When a (100) slab of BaPdSi₃ [I4mm, tetragonal] (t_film = 4.4 Å) is calculated with LDA (remark: doubtful: it includes the strain energy of another functional's geometry), the surface energy is 1.04 J/m2.
When the (001) surface of V4W5 [C2/m] (19.5 Å film) is calculated with r2SCAN, the surface energy is 3.80 J/m2.
When a (110) slab of ScPt₂In [P4/mmm, tetragonal] (t_film = 12.1 Å) is calculated with r2SCAN, the surface energy is 0.94 J/m2.
When the (101) surface of Fe2PtPdNi2 [P4/mmm] (10.2 Å film) is calculated with HSE06 (remark: doubtful: it includes the strain energy of another functional's geometry), the surface energy is 1.73 J/m2.
When a (112̄0) slab of In₅NAs₃Sb [R3m, rhombohedral] (t_film = 8.4 Å) is calculated with PBEsol, the surface energy is 0.32 J/m2.
When the (100) surface of La2Pd2In [P4/mbm] (3.9 Å film) is calculated with r2SCAN+SOC (remark: doubtful: it includes the strain energy of another functional's geometry), the surface energy is 1.15 J/m2.
When a (100) slab of BeHg₃Te₄ [I4̄2m, tetragonal] (t_film = 15.7 Å) is calculated with PBEsol (remark: doubtful: the cells may differ in a second way, such as a distortion that only some of them made, so their differences needn't come from the stated change), the surface energy is 0.48 J/m2.
We ran optB88-vdW on the (001) surface of Hf2N [Pnnm] (8.0 Å film) (remark: doubtful: it includes the strain energy of another functional's geometry) and found that its surface energy is 2.55 J/m2.
When a (0001) slab of Pt₃Te₈ [R3̄, rhombohedral] (t_film = 10.8 Å) is calculated with HISS (remark: doubtful: it includes the strain energy of another functional's geometry), the surface energy is 0.35 J/m2.
We ran r2SCAN on a (010) slab of TaVWSi₆ [Fmm2, orthorhombic] (t_film = 7.9 Å) and found that its surface energy is 2.18 J/m2.
When a (101̄0) slab of BaTiV₂O₈ [P3̄m1, trigonal] (t_film = 4.8 Å) is calculated with PBEsol, the surface energy is 1.77 J/m2.
When a (110) slab of RhSn₄ [I4₁/acd, tetragonal] (t_film = 8.9 Å) is calculated with HSE03 (remark: doubtful: it includes the strain energy of another functional's geometry), the surface energy is 0.70 J/m2.